bare (111)-oriented iridium surface, surface Ir atom (bonded to 9 Ir, and to Ni of the adsorbate; level with the adsorbate-free surface's top heavy atom) beside the adsorbed product of the step Ni(CO)4 → Ni(CO)3* + CO*, coverage = 0.98/nm2 / PBEsol ΔSCF on r²SCAN+rVV10 geometries (remark: its lab check passed, but had no case like this; the product may have lower forms) / core-level Ir 4f7/2 binding energy (from the Fermi level, calibrated to one measured line) 60.39 eV / core-level Ir 4f7/2 binding-energy shift (relative to the substrate's own line) -0.42 eV